{"compound": "B-on-Si defect in atomic layer 4 (site 4, next to 4 Si atoms) of the Si/amorphous Ti0.50Si0.50 junction, sample 14", "method": "r2SCAN", "ΔV (doped − undoped) [Å3]": -10.9, "energy change remaining after removal of the dopant [eV]": 6e-05, "magnitude of the irreversible volume change left after dopant removal [Å3]": 0.23}
{"compound": "Si0.5Ge0.5/amorphous Ti0.33(Si,Ge)0.67 interface (sample 4) with Al in place of Si at site 1 of layer 5 (neighboring atoms: 1 Ge and 3 Si)", "method": "r²SCAN (VASP, unrelaxed, k points: 4)", "segregation energy with respect to a bulk site [eV]": -0.16, "ΔΦBn [eV]": 0.897}
{"compound": "boron diffusion via Si⁰–Si²⁺–O in Si(001)/SiO2 interface model A (entry 12, d(Si–Si) = 2.33 Å, ∠Si–O–Si = 138°) with charge q = +1", "method": "HSE06", "total-energy change for the migration step [eV]": -0.500}
{"compound": "Σ7(123) Mo bicrystal interface", "method": "r²SCAN (VASP, on a learned potential's structure, cutoff ev: 450, mesh ang: 45, semicore: True)", "interfacial energy of the grain boundary [J/m2]": 2.104}
{"compound": "silicon diffusion from Si²⁺ via O to Si⁴⁺ in model A of the Si(001)/SiO2 interface (across-type hop 19, ∠Si–O–Si = 144°)", "method": "r²SCAN (VASP, on a learned potential's structure, mesh: 4)", "formation energy referenced to the atom in crystalline Si [eV]": 4.35}
{"compound": "Ge hopping along O-Si⁴⁺-O at a Si(001)/SiO2 interface, model A (around 17: Si-O-Si 142° and 165°)", "method": "HSE06 (VASP, on relaxed structures, force limit: 0.015)", "migration barrier Em [eV]": 0.85}
{"compound": "SiH(NH2) insertion into H3C-SiH3", "method": "CCSD(T) (PySCF, basis: cc-pV(T+d)Z)", "ΔE of reaction [kJ mol⁻¹]": -140.84}
{"compound": "Σ = 7 (123) CSL boundary in copper (cell multiplied by 2) with S inserted at interstitial position 3 and C in place of the tightly packed Cu atom", "method": "r²SCAN (our DFT code, on a learned potential's structure, coarse mesh)", "GB segregation energy E_seg per defect [eV]": -0.73, "interfacial energy of the grain boundary [J/m2]": 0.48}
{"compound": "Σ9(114) boundary in tungsten with fluorine segregated to interstitial site 1", "method": "r²SCAN (CP2K, on a learned potential's structure, mesh ang: 28, transmission mesh ang: 130)", "specific resistance AR [fΩ m²]": 1.650}
{"compound": "N migrating via a 154° Si⁴⁺-O-Si⁴⁺ linkage (across linkage 40) in model A of the amorphous SiO2 network", "method": "HSE06", "formation energy referenced to the atom in crystalline Si [eV]": 3.43, "total-energy change for the migration step [eV]": -0.01, "migration barrier Em [eV]": 0.11}
{"compound": "Ga for Si in the film (site 11, with 7 Ti and 2 Si as neighbours) at a contact of amorphous Ti0.50(Si,Ge)0.50 on Si0.5Ge0.5, sample 7", "method": "r²SCAN (VASP, relaxed, k points: 4)", "segregation energy with respect to a bulk site [eV]": -0.12, "ΔΦBn [eV]": 0.035, "ΔV (doped − undoped) [Å3]": 2.20}
{"compound": "Σ3(111) boundary in molybdenum decorated with interstitial O in void 1 and interstitial C in void 3", "method": "r2SCAN", "excess volume ΔV/A [angstrom]": 0.868, "specific resistance AR [fΩ m²]": 1.868}
{"compound": "Si0.5Ge0.5/amorphous Ni0.50(Si,Ge)0.50 interface (sample 4) with P in place of Si at site 1 of layer 2 (neighboring atoms: 3 Ge and 1 Si)", "method": "r²SCAN (VASP, relaxed, k points: 4)", "segregation energy with respect to a bulk site [eV]": -1.03, "ΔΦBn [eV]": -0.303, "ΔV (doped − undoped) [Å3]": 0.0106}
{"compound": "As-on-Si defect in atomic layer 3 (site 3, next to 4 Si atoms) of the Si/amorphous Ni0.50Si0.50 junction, sample 4", "method": "r2SCAN", "ΔV (doped − undoped) [Å3]": 2.38, "energy change remaining after removal of the dopant [eV]": 0.00042, "magnitude of the irreversible volume change left after dopant removal [Å3]": 0.32}
{"compound": "As for Si in plane 2 (site 1, with 4 Si as neighbours) at a contact of amorphous Ti0.50Si0.50 on Si, sample 14", "method": "HSE06 + spin-orbit coupling", "segregation energy with respect to a bulk site [eV]": -0.72, "ΔΦBn [eV]": -0.103}
{"compound": "CO2 leaving F(H3SiO)2Si-OCOF", "method": "CCSD(T) at the basis limit", "activation energy Ea [eV]": 0.993, "E_rxn [eV]": -1.012}
{"compound": "O adsorbed on monolayer Pt on Pd(111) under +4% strain", "method": "r²SCAN (VASP)", "O adatom adsorption energy (1/4 ML) [eV]": -1.74, "differential Ead of O (θ from 1/4 to 1/2 ML) [eV]": -1.13, "differential Ead of O (θ from 1/2 to 1 ML) [eV]": -0.15}
{"compound": "In-on-Si defect in atomic layer 4 (site 1, next to 4 Si atoms) of the Si/amorphous Ti0.50Si0.50 junction, sample 11", "method": "HSE06 + spin-orbit coupling", "segregation energy with respect to a bulk site [eV]": -0.95, "ΔΦBn [eV]": 0.456}
{"compound": "second configuration of the (10-15) grain boundary in ruthenium", "method": "r²SCAN (CP2K, on a learned potential's structure, mesh ang: 28, transmission mesh ang: 130)", "specific resistance AR [fΩ m²]": 0.636}
{"compound": "nickel (111) surface with adsorbed O from an O2 exposure of 30 × 10⁻⁶ Torr·s at 200 K", "method": "r²SCAN (VASP)", "E_ads of the last O atoms [eV]": -1.40, "E_ads,avg(O) [eV]": -2.14}
{"compound": "Σ9(114) grain boundary in Mo with O in hole 1 and C in hole 3 and S for its tight atom", "method": "r2SCAN", "excess volume ΔV/A [angstrom]": 1.32, "specific resistance AR [fΩ m²]": 1.848}
{"compound": "P-on-Si defect in atomic layer 1 (site 1, next to 4 Si atoms) of the Si/amorphous Ti0.33Si0.67 junction, sample 3", "method": "a tunnelling model on HSE06 + spin-orbit coupling", "log10 of the specific contact resistivity in Ω·cm²": -9.25}
{"compound": "sulfur migration pathway from O via Si⁴⁺ to O-site S around site 79 in amorphous SiO2 (model A, Si–O–Si angles of 137° and 138°)", "method": "HSE06 (CP2K, on relaxed structures, arrangements: 3)", "formation energy referenced to the atom in crystalline Si [eV]": 0.68}
{"compound": "Σ9(221) boundary in cobalt with nitrogen segregated to interstitial site 1", "method": "r2SCAN", "GB segregation energy E_seg per defect [eV]": -0.67, "excess volume ΔV/A [angstrom]": 0.425}
{"compound": "Rh Σ19(331) GB with interstitial O at site 1", "method": "HSE06 (VASP, on a learned potential's structure, coarse mesh)", "GB segregation energy E_seg per defect [eV]": -1.20}
{"compound": "rhodium (111) surface with adsorbed O from an O2 exposure of 30 × 10⁻⁶ Torr·s at 200 K", "method": "BEEF-vdW (VASP, hop ceiling: 0.03)", "E_ads of the last O atoms [eV]": -1.22, "E_ads,avg(O) [eV]": -1.67}
{"compound": "tantalum (110) surface with adsorbed O from an O2 exposure of 3 × 10⁻⁶ Torr·s at 350 K", "method": "the mean of r²SCAN and BEEF-vdW", "remark": "a saddle wasn't confirmed", "E_ads of the last O atoms [eV]": -4.96, "E_ads,avg(O) [eV]": -5.01}
{"compound": "chlorine-substituted Σ5(310) grain boundary in iridium (roomy site)", "method": "r2SCAN", "GB segregation energy E_seg per defect [eV]": -2.58, "excess volume ΔV/A [angstrom]": 1.26}
{"compound": "substitutional S on Ge site 3 (4 Ti and 3 Si neighbors) in the amorphous Ti0.50(Si,Ge)0.50 contact film on Si0.5Ge0.5 (wide sample 3)", "method": "r2SCAN", "ΔV (doped − undoped) [Å3]": 5.28, "energy change remaining after removal of the dopant [eV]": 0.24, "magnitude of the irreversible volume change left after dopant removal [Å3]": 1.1}
{"compound": "oxygen left on a one-atom-thick rhodium overlayer on the (111) face of platinum by an exposure of 300 L to O2 at 600 K", "method": "BEEF-vdW (VASP, hop ceiling: 10)", "E_ads of the last O atoms [eV]": -1.19, "E_ads,avg(O) [eV]": -1.82}
{"compound": "Sn-on-Si defect in atomic layer 2 (site 1, next to 4 Si atoms) of the Si/amorphous Mo0.33Si0.67 junction, sample 2", "method": "HSE06 + spin-orbit coupling", "segregation energy with respect to a bulk site [eV]": 0.02, "ΔΦBn [eV]": -0.047}
{"compound": "oxygen adlayer on a Ta(110) slab at -2% strain with the second metal layer replaced by Rh", "method": "the mean of r²SCAN and BEEF-vdW", "differential Ead of O (θ from 1/2 to 1 ML) [eV]": -4.01, "energy to exchange the top two layers with adsorbed oxygen [eV/atom]": 1.1}